Simulation summary

Q: What does r2SCAN+U give for O17 Ti9 [P-1, No. 2]?
A: The E_form is -3.27 eV atom⁻¹.

Q: What does r2SCAN give for Cu2 Na2 O6 Te1 [C2/m, No. 12]?
A: The E_form is -1.28 eV atom⁻¹.